Computed values

With PBE0-D3(BJ)//ωB97X-D3(BJ), we obtain for the exit-channel complex of the gas-phase RuF5 + BH3 → RuHF4 + BH2F ligand exchange (S = 3/2) (remark: not checked against measurements) an enthalpy at 298 K relative to the separated reactants of -245.9 kJ/mol.
Calculations on the reaction [C4H11N]* + HfCl4 → [C4H11N]·HfCl4 at a full inhibitor layer of butylamine (bound by BuNH2 → C4H11N*; 1.7 per nm²), less one molecule per cell, on amorphous Si3N4 with 4.3 NH2 and 4.3 NH per nm² (1.16 nm² cell, gas at 10 Pa) with transition-state theory on rev-vdW-DF2//r2SCAN+rVV10 (remark: not checked against measurements; its edge-sharing tetrahedra may be unusually reactive; one patch of a glass that a learned potential made; the reference layer relaxed to a lower form; the slab has a lower form; with estimated vibrations) yield a log10 of the rate constant of the reaction from the adsorbed state in s⁻¹ (250 °C) of -8.6.
With PBEsol, we obtain for As substituting Si at the Σ3 (111)[1-10] symmetric tilt GB in Fm3̄m fluorite NiSi2 (1 solute atom per 0.88 nm²) (remark: not checked against measurements) a segregation energy from a substitutional site in bulk NiSi2 (negative if bound) (most stable site) of -0.93 eV.
Calculations on the gas-phase dissociative ionization e⁻ + SiF2(OtBu) → SiF(OtBu) + F⁺ + 2 e⁻ with PBE0-D3(BJ)//ωB97X-D3(BJ) (remark: not checked against measurements) yield a thermochemical threshold energy at 0 K of 21.97 eV.